Computed values

Ag1 Co1 in P$\bar{6}$m2; DFT (PBE) (remark: without LO-TO splitting); top zone-centre optical mode 210 cm^-1
Al6 As5 Sb1(10$\bar{1}$0) slab in P31m, 6.1-Å-thick slab; HSE06@PBE; calculated E$_{g}$ (direct) 1.712 eV
orthorhombic La$_{2}$Ti$_{2}$O$_{7}$ in Cmc2$_{1}$, neutral O monovacancy (VO) (site 3 of 7), 44-atom supercell, elemental reference states; SevenNet-l3i5 (machine-learned potential); defect formation energy 5.10 eV
Fe1 Ni1 in C2; DFT (PBEsol); density of electronic states g(E) within roughly 0.2 eV on either side of the Fermi level 0.845 states/eV per atom; electron spin polarization in an energy window around E$_{F}$ -55.05 %; maximum local spin moment 2.572 Bohr magnetons; vs experimental value: Fe0.5Ni0.5 (alloy, Fm-3m): ordered moment = 2.54 μB (single crystal, for Fe, 300 K, disordered, neutron scattering)
GeSi4C in Imm2; revPBE; density of electronic states g(E) within roughly 0.2 eV on either side of the Fermi level 0.033 states/eV per atom
Ga3Al2NP4 in R3m; DFT (LDA) (remark: doubtful: it includes the strain energy of another functional's geometry); formation enthalpy -0.47 eV atom⁻¹
Cd3 S1 Se1 Te1(11$\bar{2}$0) slab in P3m1, 8.7-Å-thick slab; revPBE; conduction band minimum below the vacuum level 3.78 eV
NiGe, (010) film, about 10 Å thick, with Co for the outermost Ni; DFT (LDA); magnetic moment per atom 0.03 μB per atom
Al1 In1 O3 in R32; DFT (PBEsol); electron band mass 0.25 m0
Al1 Fe1 La2 O6 in R$\bar{3}$, neutral Al monovacancy (VAl), cell size N$_{atoms}$ = 40; DFT (PBEsol) (remark: not the ground state); total magnetization of the cell 17 Bohr magnetons; maximum local spin moment 4.149 Bohr magnetons
Ba2 O1 S1(11$\bar{2}$0) slab in P3m1, 4.6-Å-thick slab; HSE06@PBE; ionization potential (IP) 4.52 eV
K1 La2 Na1 O12 Sn4 in Pmm2; HSE06@PBE; calculated E$_{gap}$ 2.82 eV
Pt2AgZn in P4/mmm, (110) surface, 8.1 Å film; DFT (PBEsol); work function φ 5.01 eV
In1 N1, O substituting for N (ON), with 12.5% oxygen; MS2; calculated energy separation between the highest filled and lowest empty states 0.000 eV
Pt3 S4 Se4 Sn1 in P2/m, neutral Pt-on-Se antisite defect (PtSe) (next to 1 Pt and 2 Sn), cell size N$_{atoms}$ = 24; DFT (PBE); calculated largest energy gap near the Fermi level 0.228 eV; calculated energy separation between the highest filled and lowest empty states 0.228 eV
Re1 S1 Se3 V1, sheet; MS2 (remark: doubtful: it includes the strain energy of another functional's geometry); mixing energy relative to isostructural VReS$_{4}$ and VReSe$_{4}$ sheets -0.117 meV per atom
Cd1 Li3(110) slab in Fm$\bar{3}$m, 11.6-Å-thick slab; DFT (LDA); work function φ 3.05 eV
Al3Ni2, (0001) film, about 10 Å thick; DFT (PBE); work function φ 4.05 eV
theta-Al$_{2}$Cu(101) slab in I4/mcm, 7.6-Å-thick slab; PBE+D4 (remark: doubtful: it includes the strain energy of another functional's geometry); surface formation energy 1.55 J/m2
Co1 Fe3 Ni3 in Imm2; DFT (PBEsol); mean atomic volume 10.7 Å3/atom
Hf4 S5 Se3 in Cm, sheet, 1-layer-thick film; HSE06@PBE; calculated E$_{gap}$ 1.70 eV
Cd2 Hg1 S5 Zn2 in R3m, neutral interstitial O atom (O$_\text{i}$), 30-atom supercell, elemental reference states; DFT (r2SCAN); defect formation energy 0.04 eV
LaLuO3 in Pnma, (001) surface, 5.8 Å film; DFT (PBEsol); conduction band minimum below the vacuum level 2.28 eV
Al2 In2 N3 P1(010) slab in Cm, 3.5-Å-thick slab; DFT (PBEsol); conduction band minimum below the vacuum level 3.77 eV
Sn3GeSe8 in P-3m1, sheet, 1 layer; DFT (LDA); electron band mass 0.34 m0
Ni1 Ru1 Si4(101) slab in P4/mmm, 6.4-Å-thick slab; MACE-MPA-0 (machine-learned potential); surface formation energy 1.12 J/m2
Al1 Co1 Ni1 in P3m1, neutral Ni monovacancy (VNi), 27-atom supercell, elemental reference states; PET-OMat-S (machine-learned potential); defect formation energy 1.74 eV
B5 C1 La1(110) slab in P4mm, 5.9-Å-thick slab; r2SCAN+SOC (remark: doubtful: it includes the strain energy of another functional's geometry); surface formation energy 2.03 J/m2
Ge1 N2 Zn1(10$\bar{1}$0) slab in R$\bar{3}$m, 4.3-Å-thick slab; PET-OMAD-S (machine-learned potential); surface formation energy 1.50 J/m2
Cl1 O1 Y1 in P4/nmm, neutral Cl monovacancy (VCl), cell size N$_{atoms}$ = 24; PBE0@PBE; calculated largest energy gap near the Fermi level 4.320 eV; calculated energy separation between the highest filled and lowest empty states 1.626 eV; total magnetization of the cell 1 Bohr magnetons; maximum local spin moment 0.036 Bohr magnetons
Hf1 S1 Se1 in P3m1, sheet, 2 monolayers; PBE0@PBE; calculated E$_{g}$ (direct) 3.229 eV
Hg2 K1 in Imma, neutral Hg interstitial (Hg$_\text{i}$), K-rich environment, 24 atoms per supercell; DFT (LDA) (remark: doubtful: it includes the strain energy of another functional's geometry); defect formation energy 0.52 eV